Relaxed structures from a DFT study of the etch step (*Ge)2(*GeH)Ge(OH) + HF(g) → (*Ge)(*GeH)GeF(OH) + *GeH (HF breaking the Ge-Ge back bond) on Ge(100)-(2×1), with one OH and one H on each dimer, and every OH on the same side of the row

They can include metastable forms, forms that only their symmetry keeps from distorting, and reference structures, such as a clean host or a free molecule. Many lattices were held, and may come from another functional. Learned potentials proposed many of the starting structures, and made any amorphous part.

A slab (1 F, 56 Ge, 25 H and 4 O atoms), relaxed in r2SCAN+rVV10 with the first 32 atoms held:
86
Lattice="11.3135 0 0 0 11.3135 0 0 0 25" pbc="T T F"
H 3.679 0.85 6.012
H 9.329 0.845 6
H 4.81 1.982 6.005
H 10.466 1.981 6.005
H 0.845 3.673 6
H 6.507 3.678 6.011
H 1.98 4.81 6.005
H 7.639 4.811 6.005
H 3.673 6.502 6
H 9.335 6.507 6.012
H 4.809 7.637 6.005
H 10.467 7.639 6.005
H 0.85 9.335 6.012
H 6.502 9.33 6
H 1.982 10.467 6.005
H 7.637 10.466 6.005
Ge 2.828 0 6.94
Ge 8.485 0 6.94
Ge 0 2.828 6.94
Ge 5.657 2.828 6.94
Ge 2.828 5.657 6.94
Ge 8.485 5.657 6.94
Ge 0 8.485 6.94
Ge 5.657 8.485 6.94
Ge 1.414 1.414 8.354
Ge 7.071 1.414 8.354
Ge 4.243 4.243 8.354
Ge 9.899 4.243 8.354
Ge 1.414 7.071 8.354
Ge 7.071 7.071 8.354
Ge 4.243 9.899 8.354
Ge 9.899 9.899 8.354
Ge 11.295 0.021 9.767
Ge 2.805 2.849 9.766
Ge 8.517 2.804 9.759
Ge 0.016 5.635 9.763
Ge 5.636 5.679 9.763
Ge 2.848 8.472 9.766
Ge 8.462 8.507 9.766
Ge 5.675 11.287 9.761
Ge 4.235 1.401 11.095
Ge 7.087 4.247 11.085
Ge 9.901 7.073 11.102
Ge 1.421 9.91 11.111
Ge 9.905 1.415 11.262
Ge 1.403 4.238 11.257
Ge 4.242 7.078 11.255
Ge 7.064 9.894 11.261
Ge 5.687 2.802 12.431
Ge 2.833 0.004 12.504
Ge 8.487 5.659 12.478
Ge 0.012 8.479 12.47
Ge 11.31 2.829 12.736
Ge 2.811 5.669 12.697
Ge 5.648 8.486 12.732
Ge 8.488 11.308 12.71
Ge 4.314 4.152 13.924
Ge 7.003 1.475 14.022
Ge 9.826 4.326 14.038
Ge 7.141 7.004 14.032
Ge 1.34 7.145 14.042
Ge 9.968 9.816 14.007
Ge 1.48 1.351 14.067
Ge 4.17 9.964 14.055
Ge 3.413 2.32 15.247
Ge 6.181 5.075 15.188
Ge 5.155 0.506 15.303
Ge 7.976 3.326 15.293
Ge 10.795 6.179 15.313
Ge 9.016 7.955 15.293
Ge 2.316 8.992 15.32
Ge 0.525 10.764 15.279
H 5.527 0.171 16.763
H 8.311 2.981 16.759
H 11.164 5.797 16.763
H 2.677 8.62 16.773
O 3.171 3.088 16.871
O 5.636 5.599 16.873
O 0.078 11.311 16.937
H 5.687 7.087 17
F 5.842 8.055 16.951
O 8.628 8.489 16.956
H 7.669 8.409 17.108
H 4.868 5.089 17.17
H 10.744 10.711 17.332
H 2.712 2.507 17.49

A slab (1 F, 56 Ge, 25 H and 4 O atoms), relaxed in r2SCAN+rVV10 with the first 32 atoms held:
86
Lattice="11.3135 0 0 0 11.3135 0 0 0 25" pbc="T T F"
H 3.679 0.85 6.012
H 9.329 0.845 6
H 4.81 1.982 6.005
H 10.466 1.981 6.005
H 0.845 3.673 6
H 6.507 3.678 6.011
H 1.98 4.81 6.005
H 7.639 4.811 6.005
H 3.673 6.502 6
H 9.335 6.507 6.012
H 4.809 7.637 6.005
H 10.467 7.639 6.005
H 0.85 9.335 6.012
H 6.502 9.33 6
H 1.982 10.467 6.005
H 7.637 10.466 6.005
Ge 2.828 0 6.94
Ge 8.485 0 6.94
Ge 0 2.828 6.94
Ge 5.657 2.828 6.94
Ge 2.828 5.657 6.94
Ge 8.485 5.657 6.94
Ge 0 8.485 6.94
Ge 5.657 8.485 6.94
Ge 1.414 1.414 8.354
Ge 7.071 1.414 8.354
Ge 4.243 4.243 8.354
Ge 9.899 4.243 8.354
Ge 1.414 7.071 8.354
Ge 7.071 7.071 8.354
Ge 4.243 9.899 8.354
Ge 9.899 9.899 8.354
Ge 5.668 0.013 9.751
Ge 11.29 0.018 9.763
Ge 8.502 2.797 9.764
Ge 2.813 2.852 9.775
Ge 0.034 5.639 9.777
Ge 5.632 5.672 9.763
Ge 2.843 8.451 9.762
Ge 8.469 8.501 9.76
Ge 4.256 1.441 11.129
Ge 7.05 4.218 11.096
Ge 9.898 7.063 11.112
Ge 1.398 9.878 11.092
Ge 7.078 9.939 11.193
Ge 9.895 1.41 11.258
Ge 1.444 4.251 11.286
Ge 4.243 7.067 11.258
Ge 8.47 5.62 12.448
Ge 2.835 11.286 12.431
Ge 11.304 8.477 12.503
Ge 5.677 2.838 12.552
Ge 5.655 8.561 12.614
Ge 11.295 2.843 12.704
Ge 8.486 11.285 12.707
Ge 2.867 5.662 12.79
Ge 7.149 7.1 13.842
Ge 1.444 1.295 13.936
Ge 7.004 1.41 14.045
Ge 9.797 4.309 14.031
Ge 4.163 9.955 13.995
Ge 1.32 7.126 14.063
Ge 9.94 9.808 14.074
Ge 4.33 4.139 14.166
H 6.143 6.219 14.59
Ge 3.291 2.194 15.22
Ge 5.115 0.464 15.302
Ge 10.752 6.161 15.312
Ge 8.947 7.916 15.274
Ge 2.321 8.985 15.288
Ge 0.554 10.776 15.252
Ge 8.139 3.114 15.373
Ge 6.064 4.309 16.004
H 5.46 0.059 16.748
H 8.732 2.578 16.693
H 2.715 8.659 16.745
H 11.092 5.786 16.77
O 0.326 0.2 16.889
O 2.8 2.703 16.894
F 6.376 5.83 16.871
O 8.412 8.367 16.925
H 7.765 7.718 17.238
H 2.151 2.09 17.267
O 5.511 3.246 17.315
H 4.544 3.199 17.439
H 11.193 10.919 17.503

A slab (1 F, 56 Ge, 25 H and 4 O atoms), relaxed in r2SCAN+rVV10 with the first 32 atoms held:
86
Lattice="11.3135 0 0 0 11.3135 0 0 0 25" pbc="T T F"
H 3.679 0.85 6.012
H 9.329 0.845 6
H 4.81 1.982 6.005
H 10.466 1.981 6.005
H 0.845 3.673 6
H 6.507 3.678 6.011
H 1.98 4.81 6.005
H 7.639 4.811 6.005
H 3.673 6.502 6
H 9.335 6.507 6.012
H 4.809 7.637 6.005
H 10.467 7.639 6.005
H 0.85 9.335 6.012
H 6.502 9.33 6
H 1.982 10.467 6.005
H 7.637 10.466 6.005
Ge 2.828 0 6.94
Ge 8.485 0 6.94
Ge 0 2.828 6.94
Ge 5.657 2.828 6.94
Ge 2.828 5.657 6.94
Ge 8.485 5.657 6.94
Ge 0 8.485 6.94
Ge 5.657 8.485 6.94
Ge 1.414 1.414 8.354
Ge 7.071 1.414 8.354
Ge 4.243 4.243 8.354
Ge 9.899 4.243 8.354
Ge 1.414 7.071 8.354
Ge 7.071 7.071 8.354
Ge 4.243 9.899 8.354
Ge 9.899 9.899 8.354
Ge 11.295 0.021 9.767
Ge 8.517 2.804 9.76
Ge 2.804 2.851 9.765
Ge 0.015 5.636 9.763
Ge 5.637 5.679 9.764
Ge 2.848 8.472 9.767
Ge 8.462 8.507 9.766
Ge 5.674 11.288 9.761
Ge 4.233 1.402 11.093
Ge 7.088 4.248 11.087
Ge 9.899 7.072 11.102
Ge 1.419 9.909 11.11
Ge 9.904 1.414 11.262
Ge 1.402 4.238 11.256
Ge 4.243 7.077 11.255
Ge 7.065 9.895 11.259
Ge 5.689 2.799 12.429
Ge 2.831 0.006 12.502
Ge 8.487 5.66 12.482
Ge 0.015 8.474 12.469
Ge 11.311 2.829 12.737
Ge 2.813 5.666 12.696
Ge 5.649 8.487 12.73
Ge 8.49 11.306 12.71
Ge 4.317 4.149 13.922
Ge 7.006 1.473 14.021
Ge 9.827 4.324 14.04
Ge 7.14 7.006 14.038
Ge 1.345 7.141 14.041
Ge 9.969 9.811 14.003
Ge 1.482 1.353 14.072
Ge 4.169 9.966 14.051
Ge 6.18 5.073 15.189
Ge 5.16 0.504 15.304
Ge 3.42 2.32 15.251
Ge 7.975 3.325 15.293
Ge 10.798 6.178 15.312
Ge 9.021 7.955 15.293
Ge 2.315 8.994 15.315
Ge 0.522 10.764 15.28
H 5.533 0.163 16.763
H 8.299 2.984 16.763
H 11.17 5.807 16.763
H 2.679 8.622 16.767
O 3.187 3.099 16.872
O 5.629 5.574 16.877
O 0.074 11.293 16.942
H 5.701 7.063 17.035
F 5.875 8.027 17.004
O 8.652 8.5 16.957
H 7.701 8.39 17.133
H 4.857 5.064 17.16
H 10.725 10.702 17.322
H 2.73 2.524 17.498

A slab (1 F, 56 Ge, 25 H and 4 O atoms), relaxed in r2SCAN+rVV10 with the first 32 atoms held:
86
Lattice="11.3135 0 0 0 11.3135 0 0 0 25" pbc="T T F"
H 3.679 0.85 6.012
H 9.329 0.845 6
H 4.81 1.982 6.005
H 10.466 1.981 6.005
H 0.845 3.673 6
H 6.507 3.678 6.011
H 1.98 4.81 6.005
H 7.639 4.811 6.005
H 3.673 6.502 6
H 9.335 6.507 6.012
H 4.809 7.637 6.005
H 10.467 7.639 6.005
H 0.85 9.335 6.012
H 6.502 9.33 6
H 1.982 10.467 6.005
H 7.637 10.466 6.005
Ge 2.828 0 6.94
Ge 8.485 0 6.94
Ge 0 2.828 6.94
Ge 5.657 2.828 6.94
Ge 2.828 5.657 6.94
Ge 8.485 5.657 6.94
Ge 0 8.485 6.94
Ge 5.657 8.485 6.94
Ge 1.414 1.414 8.354
Ge 7.071 1.414 8.354
Ge 4.243 4.243 8.354
Ge 9.899 4.243 8.354
Ge 1.414 7.071 8.354
Ge 7.071 7.071 8.354
Ge 4.243 9.899 8.354
Ge 9.899 9.899 8.354
Ge 11.291 0.018 9.764
Ge 8.502 2.802 9.763
Ge 2.806 2.853 9.764
Ge 0.022 5.646 9.764
Ge 5.636 5.676 9.765
Ge 2.847 8.456 9.763
Ge 8.465 8.508 9.766
Ge 5.684 11.296 9.763
Ge 4.257 1.428 11.094
Ge 7.069 4.238 11.099
Ge 9.909 7.086 11.106
Ge 1.405 9.885 11.097
Ge 9.89 1.405 11.256
Ge 1.416 4.251 11.254
Ge 4.237 7.064 11.257
Ge 7.074 9.902 11.26
Ge 2.862 11.283 12.431
Ge 5.654 2.841 12.495
Ge 8.512 5.636 12.45
Ge 11.305 8.5 12.511
Ge 11.302 2.836 12.691
Ge 2.825 5.656 12.732
Ge 5.658 8.477 12.702
Ge 8.481 11.312 12.739
Ge 1.484 1.319 13.926
Ge 6.998 1.494 14.041
Ge 9.83 4.303 14.032
Ge 7.154 6.981 13.964
Ge 1.336 7.14 14.043
Ge 4.181 9.957 14.02
Ge 4.319 4.194 14.068
Ge 9.954 9.838 14.096
Ge 3.347 2.248 15.188
Ge 5.145 0.498 15.291
Ge 7.979 3.338 15.313
Ge 6.239 5.151 15.286
Ge 10.795 6.158 15.304
Ge 8.989 7.915 15.281
Ge 2.331 8.989 15.297
Ge 0.592 10.804 15.262
H 5.472 0.155 16.759
H 8.36 2.973 16.763
H 11.161 5.779 16.756
H 2.704 8.649 16.757
O 0.404 0.253 16.897
O 2.794 2.713 16.885
O 5.963 5.855 16.909
O 8.466 8.369 16.94
H 2.185 2.055 17.25
H 7.775 7.763 17.246
H 5.559 5.176 17.479
H 11.292 10.979 17.533
H 3.986 3.21 17.638
F 4.851 3.55 17.951

A slab (1 F, 56 Ge, 25 H and 4 O atoms), relaxed in r2SCAN+rVV10 with the first 32 atoms held:
86
Lattice="11.3135 0 0 0 11.3135 0 0 0 25" pbc="T T F"
H 3.679 0.85 6.012
H 9.329 0.845 6
H 4.81 1.982 6.005
H 10.466 1.981 6.005
H 0.845 3.673 6
H 6.507 3.678 6.011
H 1.98 4.81 6.005
H 7.639 4.811 6.005
H 3.673 6.502 6
H 9.335 6.507 6.012
H 4.809 7.637 6.005
H 10.467 7.639 6.005
H 0.85 9.335 6.012
H 6.502 9.33 6
H 1.982 10.467 6.005
H 7.637 10.466 6.005
Ge 2.828 0 6.94
Ge 8.485 0 6.94
Ge 0 2.828 6.94
Ge 5.657 2.828 6.94
Ge 2.828 5.657 6.94
Ge 8.485 5.657 6.94
Ge 0 8.485 6.94
Ge 5.657 8.485 6.94
Ge 1.414 1.414 8.354
Ge 7.071 1.414 8.354
Ge 4.243 4.243 8.354
Ge 9.899 4.243 8.354
Ge 1.414 7.071 8.354
Ge 7.071 7.071 8.354
Ge 4.243 9.899 8.354
Ge 9.899 9.899 8.354
Ge 11.297 0.021 9.763
Ge 8.515 2.812 9.763
Ge 2.803 2.853 9.765
Ge 0.012 5.634 9.764
Ge 5.639 5.679 9.764
Ge 2.855 8.471 9.766
Ge 8.462 8.504 9.766
Ge 5.671 11.283 9.761
Ge 4.23 1.399 11.091
Ge 7.087 4.254 11.098
Ge 9.891 7.067 11.106
Ge 1.427 9.913 11.103
Ge 9.909 1.418 11.254
Ge 1.412 4.251 11.258
Ge 4.246 7.071 11.258
Ge 7.057 9.884 11.258
Ge 5.683 2.797 12.424
Ge 0.037 8.458 12.447
Ge 2.822 0.015 12.509
Ge 8.473 5.673 12.512
Ge 0.008 2.835 12.726
Ge 2.826 5.667 12.713
Ge 5.644 8.477 12.744
Ge 8.485 11.303 12.682
Ge 4.332 4.15 13.93
Ge 9.989 9.823 13.937
Ge 7.011 1.462 13.998
Ge 9.837 4.319 14.034
Ge 1.365 7.154 14.05
Ge 4.153 9.962 14.048
Ge 1.476 1.37 14.085
Ge 7.131 7.018 14.106
Ge 6.205 5.029 15.216
Ge 5.167 0.496 15.28
Ge 3.439 2.314 15.255
Ge 8.002 3.292 15.282
Ge 10.828 6.163 15.3
Ge 9.09 7.98 15.257
Ge 2.291 9.021 15.33
Ge 0.498 10.772 15.261
F 3.384 6.334 16.221
H 4.221 5.997 16.593
H 5.54 0.168 16.744
H 8.327 2.936 16.75
H 11.175 5.812 16.764
H 2.615 8.739 16.806
O 3.29 2.994 16.931
O 5.558 5.356 16.924
O 8.859 8.722 16.895
O 11.258 11.221 16.916
H 10.568 10.603 17.198
H 5.221 4.521 17.288
H 2.823 2.396 17.527
H 8.525 8.091 17.544

A slab (1 F, 56 Ge, 25 H and 4 O atoms), relaxed in r2SCAN+rVV10 with the first 32 atoms held:
86
Lattice="11.3135 0 0 0 11.3135 0 0 0 25" pbc="T T F"
H 3.679 0.85 6.012
H 9.329 0.845 6
H 4.81 1.982 6.005
H 10.466 1.981 6.005
H 0.845 3.673 6
H 6.507 3.678 6.011
H 1.98 4.81 6.005
H 7.639 4.811 6.005
H 3.673 6.502 6
H 9.335 6.507 6.012
H 4.809 7.637 6.005
H 10.467 7.639 6.005
H 0.85 9.335 6.012
H 6.502 9.33 6
H 1.982 10.467 6.005
H 7.637 10.466 6.005
Ge 2.828 0 6.94
Ge 8.485 0 6.94
Ge 0 2.828 6.94
Ge 5.657 2.828 6.94
Ge 2.828 5.657 6.94
Ge 8.485 5.657 6.94
Ge 0 8.485 6.94
Ge 5.657 8.485 6.94
Ge 1.414 1.414 8.354
Ge 7.071 1.414 8.354
Ge 4.243 4.243 8.354
Ge 9.899 4.243 8.354
Ge 1.414 7.071 8.354
Ge 7.071 7.071 8.354
Ge 4.243 9.899 8.354
Ge 9.899 9.899 8.354
Ge 11.292 0.019 9.764
Ge 8.499 2.804 9.764
Ge 2.807 2.852 9.766
Ge 0.026 5.642 9.763
Ge 5.635 5.676 9.766
Ge 2.849 8.455 9.762
Ge 8.463 8.509 9.765
Ge 5.682 11.299 9.762
Ge 4.255 1.425 11.099
Ge 7.059 4.23 11.103
Ge 9.907 7.08 11.099
Ge 1.415 9.892 11.093
Ge 9.89 1.41 11.254
Ge 1.418 4.25 11.259
Ge 4.238 7.064 11.262
Ge 7.072 9.904 11.257
Ge 8.504 5.635 12.446
Ge 2.868 11.28 12.441
Ge 5.639 2.842 12.508
Ge 11.311 8.498 12.491
Ge 8.472 0.01 12.73
Ge 11.31 2.826 12.696
Ge 2.835 5.648 12.74
Ge 5.655 8.488 12.706
Ge 1.515 1.334 13.934
Ge 6.984 1.49 14.045
Ge 9.822 4.294 14.024
Ge 7.138 6.976 13.961
Ge 1.35 7.153 14.031
Ge 4.193 9.968 14.041
Ge 4.305 4.18 14.098
Ge 9.971 9.861 14.063
Ge 9.03 7.904 15.194
Ge 0.599 10.815 15.248
Ge 5.136 0.512 15.319
Ge 3.33 2.265 15.284
Ge 7.974 3.333 15.312
Ge 6.235 5.136 15.3
Ge 10.817 6.145 15.284
Ge 2.336 8.998 15.302
F 5.971 8.454 16.733
H 5.508 0.137 16.767
H 8.368 2.972 16.76
H 11.136 5.817 16.761
H 2.686 8.64 16.763
O 0.352 0.251 16.88
O 2.735 2.671 16.927
O 8.447 8.367 16.904
H 6.947 8.473 16.852
O 5.968 5.646 16.993
H 5.754 6.595 17.011
H 2.044 2.04 17.181
H 8.653 7.665 17.533
H 11.284 10.952 17.519

A slab (1 F, 56 Ge, 25 H and 4 O atoms), relaxed in r2SCAN+rVV10 with the first 32 atoms held:
86
Lattice="11.3135 0 0 0 11.3135 0 0 0 25" pbc="T T F"
H 3.678 0.85 6.012
H 9.329 0.845 6
H 4.81 1.982 6.005
H 10.466 1.981 6.005
H 0.845 3.673 6
H 6.507 3.678 6.011
H 1.98 4.81 6.005
H 7.639 4.81 6.005
H 3.673 6.502 6
H 9.335 6.507 6.012
H 4.809 7.638 6.005
H 10.467 7.639 6.005
H 0.85 9.335 6.012
H 6.502 9.33 6
H 1.982 10.467 6.005
H 7.637 10.466 6.005
Ge 2.828 0 6.94
Ge 8.485 0 6.94
Ge 0 2.828 6.94
Ge 5.657 2.828 6.94
Ge 2.828 5.657 6.94
Ge 8.485 5.657 6.94
Ge 0 8.485 6.94
Ge 5.657 8.485 6.94
Ge 1.414 1.414 8.354
Ge 7.071 1.414 8.354
Ge 4.243 4.243 8.354
Ge 9.899 4.243 8.354
Ge 1.414 7.071 8.354
Ge 7.071 7.071 8.354
Ge 4.243 9.899 8.354
Ge 9.899 9.899 8.354
Ge 5.667 0.015 9.754
Ge 11.289 0.019 9.763
Ge 8.498 2.801 9.764
Ge 2.814 2.852 9.775
Ge 0.035 5.638 9.779
Ge 5.632 5.673 9.766
Ge 2.844 8.45 9.762
Ge 8.469 8.501 9.761
Ge 4.257 1.445 11.135
Ge 7.049 4.222 11.102
Ge 9.9 7.063 11.115
Ge 1.4 9.88 11.09
Ge 7.077 9.938 11.195
Ge 9.892 1.411 11.255
Ge 1.448 4.25 11.291
Ge 4.244 7.068 11.261
Ge 2.835 11.288 12.435
Ge 8.472 5.622 12.455
Ge 0 8.474 12.5
Ge 5.68 2.841 12.562
Ge 5.657 8.56 12.62
Ge 11.294 2.84 12.704
Ge 8.489 11.282 12.708
Ge 2.877 5.658 12.797
Ge 1.442 1.294 13.942
Ge 7.147 7.094 13.855
Ge 7.008 1.407 14.048
Ge 9.799 4.306 14.035
Ge 4.162 9.954 13.999
Ge 1.327 7.125 14.061
Ge 9.944 9.802 14.065
Ge 4.342 4.142 14.188
H 6.146 6.209 14.605
Ge 3.291 2.193 15.224
Ge 5.117 0.463 15.305
Ge 10.76 6.158 15.309
Ge 8.955 7.914 15.274
Ge 2.318 8.986 15.293
Ge 0.546 10.772 15.256
Ge 8.148 3.103 15.382
Ge 6.077 4.3 16.039
H 8.748 2.545 16.69
H 2.709 8.654 16.75
H 5.461 0.064 16.752
H 11.112 5.783 16.765
O 0.288 0.185 16.892
O 2.802 2.69 16.903
F 6.41 5.824 16.894
O 8.44 8.381 16.928
H 2.156 2.073 17.273
H 7.807 7.729 17.262
O 5.511 3.254 17.355
H 4.543 3.192 17.459
H 11.099 10.92 17.478
